Computed values

We ran GGA-PBEsol on Cu and found that its electron-phonon resistivity at 300 K is 1.6 uOhm cm. Measurements on it find a resistivity of 1.72 μΩ cm (OFHC copper).
We ran GGA-PBEsol on tetragonal Ti5WIn2 (#139) and found that its electron-phonon resistivity at 300 K is 73.3 uOhm cm.
We ran GGA-PBEsol on tetragonal Hf2CuNi3Al2 (#115) and found that its electron-phonon resistivity at 300 K is 37.6 uOhm cm.
We ran GGA-PBEsol on orthorhombic Ca2Pd2Zn (#71) and found that its electron-phonon resistivity at 300 K is 8.4 uOhm cm.
We ran r²SCAN on cubic Ta (#229) (+6.75% [110]/[001] shear strain) and found that its electron-phonon resistivity at 300 K is 16.9 uOhm cm. When unstrained Ta (Im-3m) is measured, the resistivity is 12.45 μΩ cm (293 K).
We ran r²SCAN on AlRh (Cmmm) and found that its electron-phonon resistivity at 300 K is 4.2 uOhm cm.
We ran r²SCAN on orthorhombic TiIrRhCu (#47) and found that its electron-phonon resistivity at 300 K is 30.6 uOhm cm.
When Pd (-0.8% uniaxial strain parallel to [111]) is calculated with GGA-PBEsol, the electron-phonon resistivity at 300 K is 7.9 uOhm cm. Experiment gives unstrained Pd (Fm-3m) a resistivity of 10.8 μΩ cm (293 K).